Calculated properties

InAg$_2$BS$_4$ (100) surface [I$\bar{4}$], 5.5 Å film by DFT-HSE06 → electron affinity χ 3.81 eV